DFT results

- Ge2 Ni3 Si1 Ti3 in No. 189: PET-OMat-S (machine-learned potential) (remark: without LO-TO splitting) highest zone-center phonon frequency 365 cm⁻¹
- Ag2 Se3 Sn1 in No. 43: MACE-MPA-0 (machine-learned potential) (remark: without LO-TO splitting) highest zone-center phonon frequency 212 cm⁻¹
- Al1 Mo2 Ti1 in No. 216: EAM (force field) (remark: without LO-TO splitting) highest zone-center phonon frequency 272 cm⁻¹
- Pt4Cu3Al3 in P3m1: PET-OMat-S (machine-learned potential) (remark: without LO-TO splitting) highest zone-center phonon frequency 339 cm⁻¹
- Cu1 Ge1 Ti1 in No. 139: PBEsol (remark: without LO-TO splitting) highest zone-center phonon frequency 295 cm⁻¹
- Au6 Ba2 Ga1 Zn1 in No. 166: PET-MAD-S 1.6 (machine-learned potential) (remark: without LO-TO splitting) highest zone-center phonon frequency 258 cm⁻¹
- La3Ni2N3P2 in I4/mmm: SevenNet-0 (machine-learned potential) (remark: without LO-TO splitting) highest zone-center phonon frequency 802 cm⁻¹
- Nb1 Ni1 P1 Zr1 in No. 11: PET-OMat-S (machine-learned potential) (remark: without LO-TO splitting) highest zone-center phonon frequency 373 cm⁻¹
- V4Cr3 in Cm: PBEsol (remark: without LO-TO splitting) highest zone-center phonon frequency 323 cm⁻¹
- Ga1 Pd8 Te2 in No. 2: PBEsol (remark: doubtful: it relaxed to a cell whose proportions differ from the given one's by over 8%; without LO-TO splitting) highest zone-center phonon frequency 231 cm⁻¹
- Fr2 Te3 Zn2 in No. 12: PBEsol (remark: without LO-TO splitting) highest zone-center phonon frequency 183 cm⁻¹
- Hf1 Pt2 Sc1 Sr1 in No. 119: MACE-MPA-0 (machine-learned potential) (remark: without LO-TO splitting) highest zone-center phonon frequency 206 cm⁻¹
- As1 Pd1 Ru1 in No. 216: PET-MAD-S 1.6 (machine-learned potential) (remark: without LO-TO splitting) highest zone-center phonon frequency 246 cm⁻¹
- Ir5CuAl4 in P4/mmm: SevenNet-0 (machine-learned potential) (remark: without LO-TO splitting) highest zone-center phonon frequency 390 cm⁻¹
- Mo3 Nb5 in No. 123: SevenNet-0 (machine-learned potential) (remark: without LO-TO splitting) highest zone-center phonon frequency 204 cm⁻¹
- Cu1 O4 Sr1 in No. 2: MACE-MPA-0 (machine-learned potential) (remark: doubtful: it relaxed to a cell whose proportions differ from the given one's by over 8%; without LO-TO splitting) highest zone-center phonon frequency 1054 cm⁻¹
- Ca3AgGa3Sn2 in P-62m: MACE-MPA-0 (machine-learned potential) (remark: without LO-TO splitting) highest zone-center phonon frequency 182 cm⁻¹
- pseudobrookite-type Sc2TiO5: SevenNet-0 (machine-learned potential) (remark: without LO-TO splitting) highest zone-center phonon frequency 756 cm⁻¹
- Mg4PdAl in I422: MACE-MPA-0 (machine-learned potential) (remark: without LO-TO splitting) highest zone-center phonon frequency 305 cm⁻¹
- Al1 Ru2 W1 in No. 123: PBEsol (remark: without LO-TO splitting) highest zone-center phonon frequency 350 cm⁻¹
- Al1 Ga3 N6 Sc2 in No. 12: MACE-MPA-0 (machine-learned potential) (remark: without LO-TO splitting) highest zone-center phonon frequency 623 cm⁻¹
- Sc1 Te1 Y1 in No. 129: PET-OMat-S (machine-learned potential) (remark: without LO-TO splitting) highest zone-center phonon frequency 264 cm⁻¹
- Al3 Ta1 Ti2 in No. 65: PBEsol (remark: without LO-TO splitting) highest zone-center phonon frequency 321 cm⁻¹
- Al4 Ge2 Ni1 Y1 in No. 166: SevenNet-0 (machine-learned potential) (remark: without LO-TO splitting) highest zone-center phonon frequency 321 cm⁻¹
- Ti2V2Mn in I4/mmm: MACE-MPA-0 (machine-learned potential) (remark: without LO-TO splitting) highest zone-center phonon frequency 264 cm⁻¹
- C3 Ti3 V1 in No. 63: PBEsol (remark: without LO-TO splitting) highest zone-center phonon frequency 706 cm⁻¹
- Ag1 Mg1 P1 in No. 216: PET-OMat-S (machine-learned potential) (remark: without LO-TO splitting) highest zone-center phonon frequency 256 cm⁻¹
- Sr4In2Ga in R-3m: PET-MAD-S 1.6 (machine-learned potential) (remark: without LO-TO splitting) highest zone-center phonon frequency 119 cm⁻¹
- ordered Cd0.2Zn0.8O in No. 82: PBEsol (remark: without LO-TO splitting) highest zone-center phonon frequency 514 cm⁻¹
- Bi1 Rh1 Sr1 in No. 11: PET-OMat-S (machine-learned potential) (remark: without LO-TO splitting) highest zone-center phonon frequency 199 cm⁻¹